SevenNet-l3i5 (machine-learned potential) run on CoFe₂Se₄(010) surface (space group C2/m, no. 12), 3.5 Å slab finished: γ_surf = 0.31 J/m²